First-principles data

We ran HSE on the (010) surface of PtNi2B (Cmcm) (8.3 Å film) and found that its vacuum work function is 5.24 eV.

When a Ni₃Sn₂Sb₂(0 1 0) slab (#8) (6.0 Å thin film) is calculated with HSE, the vacuum work function is 4.57 eV.

When a Zr₆C₅(1 1 0) slab (#12) (4.7 Å thin film) is calculated with DFT-LDA, the vacuum work function is 2.31 eV.

We ran BLYP on a Ti₂NbCN₂(1 0 0) slab (#107) (9.1 Å thin film) and found that its vacuum work function is 2.75 eV.

We ran HSE on a Cu₃Sn₂Bi(101̄0) slab (#194) (3.6 Å thin film) (remark: doubtful: the k-mesh, or the interpolation on it, may be too coarse) and found that its vacuum work function is 4.36 eV.

We ran r2SCAN+rVV10 on a sheet of Ta₂CSb₂ (#166) (thickness of 2 layers) (remark: doubtful) and found that its vacuum work function is 4.54 eV.

We ran GGA-PBEsol on a Cu₂Ge₃O₈(1 0 0) slab (#12) (4.8 Å thin film) (remark: not the ground state) and found that its vacuum work function is 6.25 eV.

When a MgNiSi(1 1 0) slab (#62) (10.1 Å thin film) is calculated with DFT-LDA, the vacuum work function is 4.44 eV.

We ran r2SCAN+D3(BJ) on a sheet of HfTaS₂Se₂ (#12) (thickness of 4 layers) (remark: doubtful) and found that its vacuum work function is 5.07 eV.

We ran MS-B86bl on a MgLa₂Y(1 1 0) slab (#99) (5.2 Å thin film) and found that its vacuum work function is 2.74 eV.

We ran HISS on the (110) surface of Cr2Ta2C3 (C2/m) (8.6 Å film) and found that its vacuum work function is 3.18 eV.

When the (110) surface of La8PtAu2 (C2/m) (5.0 Å film) is calculated with r²SCAN, the vacuum work function is 2.63 eV.

When a Hf₂ZrN(1 0 0) slab (#65) (7.2 Å thin film) is calculated with HSE, the vacuum work function is 4.02 eV.

When an Y₅Ag(1 1 0) slab (#123) (10.0 Å thin film) is calculated with r2SCAN+rVV10, the vacuum work function is 2.90 eV.

When a Sc₄RhInGa₂(112̄0) slab (#166) (11.8 Å thin film) is calculated with r2SCAN+rVV10+SOC, the vacuum work function is 3.96 eV.

When a La₂PAs(1 1 0) slab (#123) (9.1 Å thin film) is calculated with GGA-PBEsol, the vacuum work function is 3.69 eV.

When the (110) surface of V2WRh (P4/mmm) (8.6 Å film) is calculated with GGA-PBEsol, the vacuum work function is 4.79 eV.

We ran r²SCAN on a Ba₅Sr₂Au₂(112̄0) slab (#164) (4.5 Å thin film) and found that its vacuum work function is 2.23 eV.

When a SrMg₂Y(1 1 0) slab (#123) (8.4 Å thin film) is calculated with HSE, the vacuum work function is 3.11 eV.

When the (110) surface of Pt5PdCu4 (P4/mmm) (3.9 Å film) is calculated with GGA-PBEsol, the vacuum work function is 5.49 eV.

When a TiPdP(0 0 1) slab (#62) (7.3 Å thin film) is calculated with HSE, the vacuum work function is 3.72 eV.

When a Mg₅Zn₄(1 0 0) slab (#139) (13.1 Å thin film) is calculated with DFT-LDA, the vacuum work function is 3.69 eV.

We ran GGA-PBEsol on a (11-20) film of BaSr₂Cu (thickness: approx. 9 Å, indexing: ordered cell, substitution: Eu for outermost Ba) and found that its vacuum work function is 2.68 eV.

We ran DFT-LDA on a (11-20) film of V2AlC (about 7 Å thick (on the ordered crystal's own axes)) and found that its vacuum work function is 3.95 eV.